Calculated properties

Ce8TiS17 in C2/m by r2SCAN -> computed VBM–CBM gap 0.14 eV